Relaxed structures from a DFT study of a C vacancy near the interface of Al2O3 on 4H-SiC(0001)

They can include metastable forms and reference structures, such as a clean host or a free molecule. Learned potentials proposed many of the starting structures, and made any amorphous part.

A periodic cell (Al100C149H8O162Si150, charge +2), relaxed in HSE06:
569
Lattice="10.6706 11.0892 0 -11.5242 11.0892 0 0.2194 0.2714 24.2736" pbc="T T T"
C -3.359 11.877 0.127
C 7.74 11.88 0.127
C -0.781 3.082 0.245
C -3.793 3.739 0.219
C -4.622 6.648 0.23
C 0.424 8.203 0.221
C -5.522 9.618 0.189
C 5.575 9.62 0.187
C -1.21 14.165 0.224
C -4.222 14.828 0.216
C -7.252 15.52 0.183
C 3.845 15.52 0.182
C -5.051 17.737 0.23
C -0.003 19.291 0.207
C 0.044 0.086 0.292
C -7.678 7.511 0.282
C 3.419 7.512 0.297
C -2.434 8.904 0.273
C -8.521 10.473 0.273
C 2.579 10.475 0.275
C -0.383 11.171 0.293
C -6.36 12.599 0.323
C 4.738 12.601 0.323
C -2.859 19.994 0.257
C 2.206 2.329 0.373
C 1.282 5.23 0.381
C -1.647 5.972 0.449
C 1.779 13.419 0.37
C 0.852 16.318 0.366
C -2.075 17.061 0.43
Si -2.504 2.513 0.794
Si -6.372 6.184 0.768
Si 4.731 6.182 0.768
Si -4.22 8.393 0.796
Si 6.884 8.393 0.793
Si -5.05 11.345 0.806
Si 6.048 11.348 0.804
Si -2.928 13.603 0.791
Si -5.924 14.35 0.846
Si 5.169 14.353 0.846
Si 0.452 1.831 0.886
Si -3.382 5.44 0.903
Si 1.687 7.011 0.865
Si -7.189 9.203 0.905
Si 3.913 9.209 0.905
Si -10.234 9.891 0.881
Si 0.866 9.898 0.883
Si -2.11 10.678 0.857
Si 8.989 10.673 0.856
Si 0.022 12.925 0.878
Si -3.803 16.53 0.904
Si 1.264 18.098 0.865
Si 2.632 4.044 1
Si -1.189 7.692 0.99
Si -8.043 12.151 0.985
Si 3.053 12.158 0.986
Si 2.197 15.139 1
Si -1.621 18.782 0.988
Si -0.399 4.738 1.062
Si -0.828 15.824 1.054
C -2.505 2.517 2.73
C -6.371 6.22 2.709
C 4.728 6.22 2.71
C -4.2 8.432 2.719
C 6.897 8.433 2.716
C -5.063 11.38 2.728
C 6.035 11.381 2.728
C -2.933 13.605 2.726
C 0.484 1.799 2.784
C -3.376 5.465 2.795
C 1.746 6.965 2.807
C -7.216 9.2 2.781
C 3.883 9.203 2.783
C -10.192 9.92 2.776
C 0.908 9.923 2.781
C -2.084 10.663 2.759
C 9.014 10.663 2.757
C -8.059 12.141 2.831
C 3.038 12.144 2.831
C 0.056 12.888 2.777
C -5.929 14.352 2.754
C 5.167 14.354 2.754
C 2.181 15.11 2.848
C -3.801 16.555 2.791
C 1.314 18.052 2.774
C -1.652 18.791 2.845
C 2.612 4.018 2.852
C -0.385 4.741 2.924
C -1.223 7.701 2.879
C -0.815 15.826 2.885
Si -1.237 1.293 3.392
Si -2.123 4.224 3.424
Si -5.097 4.99 3.387
Si 3.053 5.745 3.406
Si 0.057 6.478 3.411
Si -2.961 7.195 3.397
Si -5.926 7.942 3.356
Si 5.182 7.944 3.355
Si -8.92 8.685 3.409
Si 2.186 8.703 3.403
Si -0.803 9.454 3.408
Si -3.792 10.159 3.375
Si 7.309 10.156 3.376
Si -6.76 10.903 3.414
Si 4.338 10.911 3.411
Si -9.773 11.637 3.416
Si 1.322 11.651 3.416
Si -1.662 12.392 3.39
Si -4.638 13.111 3.364
Si 6.453 13.112 3.362
Si -7.613 13.867 3.434
Si 3.475 13.877 3.434
Si -2.535 15.319 3.431
Si -5.51 16.078 3.385
Si 2.608 16.844 3.414
Si -3.37 18.287 3.406
Si -1.232 20.523 3.416
Si 0.914 3.494 3.454
Si 0.475 14.598 3.459
Si -0.375 17.563 3.46
C -1.233 1.298 5.294
C 0.916 3.512 5.331
C -2.102 4.251 5.313
C 3.029 5.728 5.301
C -2.942 7.193 5.291
C -5.925 7.942 5.267
C 5.169 7.945 5.268
C -8.914 8.683 5.303
C 2.169 8.688 5.297
C -0.792 9.435 5.298
C -3.792 10.158 5.277
C 7.304 10.159 5.277
C -6.775 10.902 5.3
C 4.318 10.905 5.299
C -9.768 11.642 5.305
C 1.327 11.643 5.306
C -1.657 12.387 5.292
C -4.647 13.115 5.274
C 6.447 13.118 5.272
C -7.627 13.862 5.317
C 3.468 13.865 5.317
C 0.479 14.595 5.334
C -2.524 15.329 5.317
C -5.514 16.08 5.285
C 5.586 16.082 5.287
C 2.611 16.829 5.307
C -0.375 17.558 5.335
C -3.373 18.295 5.298
C -1.23 20.525 5.304
Si 0.472 1.755 5.943
Si -3.394 5.478 5.936
Si 4.766 6.231 5.928
Si 6.879 8.438 5.917
Si -4.243 8.452 5.922
Si -7.207 9.177 5.923
Si 3.913 9.184 5.926
Si 0.909 9.934 5.942
Si -2.105 10.68 5.923
Si 9.007 10.654 5.92
Si -5.073 11.395 5.914
Si 6.03 11.388 5.915
Si -8.057 12.13 5.928
Si 3.038 12.14 5.928
Si 0.049 12.876 5.939
Si -2.951 13.611 5.928
Si 8.139 13.585 5.933
Si -5.913 14.354 5.921
Si 5.175 14.356 5.922
Si 2.186 15.101 5.939
Si -0.81 15.83 5.945
Si -3.798 16.573 5.924
Si 4.312 17.316 5.926
Si 1.33 18.05 5.946
Si -1.662 18.795 5.928
Si 0.477 20.999 5.933
Si 2.63 3.996 5.951
Si -0.418 4.599 5.982
Si 1.876 6.996 5.969
Si -1.335 7.803 5.956
C 0.481 1.778 7.817
C 2.617 4.003 7.823
C -0.378 4.755 7.812
C -3.368 5.488 7.804
C 4.744 6.226 7.809
C 1.736 6.946 7.807
C -1.22 7.695 7.784
C -4.228 8.438 7.8
C 6.868 8.44 7.801
C -7.209 9.177 7.814
C 3.885 9.178 7.811
C 0.908 9.91 7.813
C -2.091 10.662 7.799
C 9.005 10.663 7.802
C -5.079 11.387 7.796
C 6.017 11.388 7.796
C -8.06 12.135 7.807
C 3.036 12.137 7.806
C 0.053 12.869 7.818
C -2.953 13.609 7.813
C 8.141 13.611 7.812
C -5.912 14.36 7.805
C 5.182 14.361 7.805
C 2.187 15.095 7.822
C -0.809 15.828 7.825
C -3.792 16.578 7.803
C 4.318 17.316 7.811
C 1.33 18.041 7.827
C -1.662 18.799 7.803
C 0.482 20.996 7.814
Si -0.822 2.983 8.438
Si -1.676 5.986 8.446
Si -2.537 8.949 8.437
Si 8.576 8.934 8.439
Si -0.376 11.143 8.438
Si -3.389 11.887 8.443
Si 7.71 11.875 8.443
Si -6.348 12.631 8.426
Si 4.748 12.633 8.426
Si -1.243 14.097 8.438
Si -7.19 15.584 8.445
Si 3.896 15.589 8.443
Si -2.086 17.08 8.445
Si -0.803 22.216 8.438
Si 1.339 5.216 8.465
Si -4.65 6.713 8.456
Si 3.479 7.458 8.452
Si 0.475 8.195 8.451
Si -5.508 9.669 8.46
Si 5.599 9.666 8.459
Si -8.488 10.414 8.454
Si 2.612 10.424 8.455
Si -9.328 13.361 8.453
Si 1.764 13.372 8.45
Si -4.211 14.87 8.459
Si 6.877 14.867 8.461
Si 0.9 16.317 8.463
Si -5.061 17.803 8.454
Si 3.033 18.543 8.457
Si 0.044 19.268 8.453
C -0.829 2.994 10.304
C -1.643 6.007 10.303
C -4.636 6.71 10.331
C 3.447 7.447 10.337
C 0.479 8.166 10.329
C -2.523 8.94 10.302
C 8.569 8.944 10.312
C -0.37 11.121 10.313
C -3.408 11.875 10.332
C 7.688 11.877 10.332
C -6.348 12.645 10.293
C 4.748 12.646 10.293
C -1.256 14.079 10.313
C -7.196 15.582 10.332
C 3.9 15.582 10.333
C -2.072 17.097 10.312
C -5.064 17.8 10.332
C 3.026 18.538 10.349
C 0.053 19.257 10.342
C -0.798 22.211 10.316
C 1.324 5.209 10.357
C -5.513 9.659 10.357
C 5.581 9.659 10.356
C -8.489 10.429 10.355
C 2.607 10.43 10.351
C -9.326 13.374 10.355
C 1.77 13.375 10.355
C -4.202 14.893 10.37
C 6.893 14.894 10.368
C 0.897 16.298 10.367
Si 0.474 1.765 10.898
Si 2.628 4.006 10.95
Si -0.416 4.729 10.937
Si 4.762 6.225 10.938
Si 0.906 9.886 10.948
Si -2.1 10.663 10.904
Si 8.995 10.66 10.907
Si 0.046 12.858 10.9
Si -2.97 13.597 10.901
Si 8.122 13.597 10.899
Si -5.899 14.358 10.923
Si 5.192 14.36 10.922
Si 2.197 15.099 10.95
Si -0.843 15.819 10.941
Si 4.332 17.315 10.942
Si -3.319 5.552 11.031
Si 1.748 6.926 10.964
Si -1.243 7.728 10.956
Si -4.228 8.426 10.99
Si 6.872 8.428 10.993
Si -7.222 9.17 10.957
Si 3.874 9.173 10.952
Si -5.123 11.386 10.978
Si 5.972 11.387 10.977
Si -8.033 12.157 10.96
Si 3.062 12.162 10.96
Si -3.742 16.642 11.034
Si 1.322 18.015 10.968
Si -1.671 18.818 10.96
Si 0.479 20.972 10.954
H 0.489 1.736 12.37
H 4.723 6.212 12.426
H 0.071 12.805 12.373
H 4.313 17.29 12.431
O -0.537 4.66 12.514
O -2.022 10.734 12.533
O 9.074 10.742 12.536
O -0.965 15.749 12.521
O 2.784 4.024 12.624
O -3.108 5.732 12.649
O 1.83 6.881 12.617
O -1.35 7.903 12.6
O -4.181 8.3 12.583
O 6.904 8.298 12.588
O -7.337 9.263 12.603
O 3.754 9.259 12.598
O 0.886 9.672 12.583
O -5.35 11.435 12.603
O 5.745 11.432 12.601
O 3.208 12.25 12.632
O -7.889 12.252 12.633
O -3.087 13.528 12.558
O 8.011 13.54 12.556
O -5.91 14.285 12.591
O 5.189 14.285 12.589
O 2.359 15.112 12.627
O 1.407 17.969 12.627
O -1.782 18.996 12.608
O 0.462 20.771 12.593
O -3.544 16.823 12.655
Al -6.85 10.829 13.477
Al 4.244 10.829 13.473
Al -2.989 7.433 13.551
Al -7.495 13.995 13.557
Al 3.601 14.002 13.558
Al -3.42 18.524 13.551
Al -1.728 4.084 13.672
Al 2.004 8.485 13.674
Al -0.929 9.433 13.687
Al -2.151 15.173 13.676
Al 1.578 19.574 13.678
Al -1.36 20.521 13.691
Al -1.957 12.126 13.752
Al 9.139 12.125 13.757
Al -4.613 13.453 13.755
Al 6.481 13.457 13.756
Al 2.555 5.41 13.944
Al 2.127 16.507 13.94
O -0.762 2.606 14.133
O -1.187 13.693 14.135
O -0.613 11.113 14.399
O 10.479 11.113 14.407
O -3.351 3.777 14.579
O -2.396 8.904 14.608
O -8.379 10.136 14.593
O 2.715 10.136 14.588
O -3.564 12.114 14.599
O 7.529 12.119 14.597
O -6.377 13.043 14.634
O 4.72 13.049 14.633
O -3.776 14.863 14.58
O -2.831 20 14.611
O 3.934 4.388 14.728
O 2.87 7.076 14.718
O 3.509 15.483 14.729
O 2.446 18.169 14.724
O 0.474 8.769 14.767
O 0.048 19.861 14.773
Al -10.007 11.041 14.877
Al 1.092 11.049 14.882
O -9.499 12.754 14.881
O 1.603 12.759 14.886
O 1.265 4.541 14.955
O 0.841 15.632 14.958
Al 0.708 2.79 15.065
O -1.324 5.211 15.052
O -5.952 10.476 15.138
O 5.141 10.477 15.135
Al 0.283 13.882 15.066
O -1.749 16.296 15.06
O -3.461 6.82 15.233
O -3.884 17.909 15.236
Al -3.138 5.139 15.722
Al -3.562 16.227 15.721
Al -4.413 11.184 15.78
Al 6.683 11.184 15.777
Al 0.143 5.482 15.98
Al -0.281 16.572 15.984
Al -7.279 9.617 16.066
Al 3.815 9.62 16.063
Al -2.944 8.383 16.216
Al -6.78 12.464 16.243
Al 4.315 12.465 16.24
Al -3.371 19.474 16.217
Al -7.081 15.477 16.417
Al 4.016 15.479 16.417
Al 2.837 7.162 16.479
Al 2.412 18.251 16.483
O -0.139 2.388 16.641
O 0.972 6.889 16.616
Al 0.375 8.617 16.595
O -10.514 10.673 16.622
O 0.58 10.675 16.623
O -0.564 13.475 16.641
O 0.547 17.978 16.621
Al -0.051 19.707 16.601
O -6.571 8.009 16.822
O 4.523 8.012 16.82
O -8.791 8.882 16.845
O 2.302 8.882 16.838
O -5.294 15.462 16.755
O 5.804 15.464 16.754
O -3.73 10.014 16.894
O 7.364 10.016 16.894
O -5.121 12.472 16.893
O 5.974 12.472 16.891
O -7.629 11.122 17.025
O 3.466 11.123 17.021
O -1.389 8.462 17.147
O -7.475 13.859 17.134
O 3.625 13.86 17.134
O -1.817 19.552 17.149
O -2.21 5.067 17.318
O 3.252 5.534 17.259
O -2.64 16.153 17.321
O 2.826 16.622 17.263
Al 0.235 0.941 17.567
O 0.348 4.702 17.634
Al -0.191 12.034 17.577
O -0.079 15.79 17.638
O -3.803 7.449 17.711
Al -4.671 14.037 17.693
Al 6.424 14.036 17.691
O -4.233 18.539 17.711
Al -1.059 3.569 17.755
Al -1.485 14.655 17.755
Al -9.177 10.44 17.857
Al 1.919 10.436 17.858
O -2.992 13.712 18.093
O 8.104 13.715 18.088
Al -5.467 7.783 18.197
Al 5.629 7.785 18.195
Al 1.881 5.165 18.41
Al -2.458 6.475 18.361
O -9.681 12.183 18.385
O 1.42 12.177 18.391
Al 1.454 16.254 18.413
Al -2.888 17.565 18.36
O 9.657 11.229 18.546
O 0.579 9.068 18.632
O -1.437 11.218 18.552
Al -8.248 13.197 18.576
Al 2.852 13.197 18.576
O 0.153 20.154 18.627
Al -3.971 10.311 18.681
Al 7.128 10.315 18.68
O -5.548 9.48 18.89
O 5.551 9.48 18.893
Al -1.203 9.068 18.964
Al -1.627 20.155 18.969
O -0.469 2.626 19.246
O 2.375 3.552 19.204
O -0.888 13.697 19.236
O 1.95 14.639 19.204
O -8.396 9.985 19.346
O 2.712 9.969 19.338
O -1.282 7.242 19.422
Al -2.374 12.545 19.402
Al 8.724 12.552 19.4
O -5.359 14.548 19.36
O 5.739 14.549 19.359
O -1.712 18.33 19.421
O -5.733 6.459 19.512
O 5.358 6.461 19.511
O -6.925 12.274 19.485
O 4.172 12.273 19.486
O -2.902 9.309 19.618
O 8.197 9.313 19.616
O -4.153 11.898 19.556
O 6.942 11.903 19.555
O 1.694 6.427 19.683
Al -6.788 10.465 19.674
Al 4.311 10.465 19.674
O 1.269 17.519 19.683
O -2.961 5.511 19.772
Al 1.777 8.419 19.843
O -3.396 16.605 19.77
Al 1.354 19.508 19.839
Al -4.62 5.115 19.944
Al -5.051 16.205 19.943
Al 1.011 2.838 20.119
Al 0.586 13.923 20.119
Al 5.497 13.136 20.449
Al -5.602 13.135 20.451
O -7.724 8.121 20.621
O 3.358 8.109 20.642
Al -1.667 6.294 20.925
Al -2.101 17.385 20.924
Al -6.669 6.884 21.05
Al 4.427 6.878 21.049
O -0.894 9.687 20.997
O -1.315 20.784 20.982
O -10.009 12.459 21.055
O 1.089 12.457 21.061
O 0.688 4.176 21.211
O -1.908 12.242 21.208
O 9.188 12.244 21.206
O 0.251 15.266 21.198
Al 1.508 5.813 21.426
Al -2.59 9.184 21.414
Al 8.514 9.191 21.413
O -6.591 10.321 21.441
O 4.502 10.315 21.442
Al 1.076 16.899 21.424
O 1.366 9.108 21.529
Al -0.37 11.35 21.502
Al 10.726 11.353 21.501
O 0.942 20.178 21.526
O 3.42 5.467 21.614
O -7.103 13.641 21.616
O 3.997 13.643 21.614
O 2.996 16.56 21.61
O -0.072 6.847 21.739
O -2.816 7.397 21.719
O -0.507 17.931 21.735
O -3.251 18.493 21.717
O -4.651 5.144 21.785
O -4.321 13.427 21.795
O 6.778 13.43 21.795
O -5.085 16.234 21.784
O -5.373 7.87 21.859
O 5.708 7.868 21.872
O -1.848 4.698 22.031
Al -8.072 9.327 22.043
O -3.835 10.353 21.981
O 7.261 10.358 21.976
O -2.283 15.788 22.021
Al 3.024 9.323 22.051
Al -8.54 12.531 22.132
Al 2.565 12.532 22.132
Al -3.271 12.028 22.379
Al 7.828 12.03 22.378
Al -3.441 3.957 22.519
Al -0.021 8.543 22.515
Al -5.356 9.588 22.493
Al 5.746 9.592 22.49
Al -3.87 15.046 22.518
Al -0.443 19.618 22.52
Al -4.215 6.781 22.569
Al -7.578 15.149 22.618
Al 3.516 15.154 22.618
Al -4.645 17.872 22.571
Al -0.256 4.217 22.744
Al -0.688 15.309 22.736
O -8.339 10.963 23.05
O -7.559 8.07 23.15
O 2.763 10.965 23.055
O -2.173 20.236 23.137
O 2.611 2.814 23.196
O 1.218 5.269 23.246
O 3.504 8.058 23.168
O -1.751 9.126 23.154
O -0.047 11.41 23.157
O -11.143 11.458 23.155
O 2.188 13.903 23.193
O 0.796 16.352 23.229
H -6.166 12.865 23.503
H 4.93 12.869 23.503
H -1.365 6.29 23.634
H -1.804 17.381 23.616
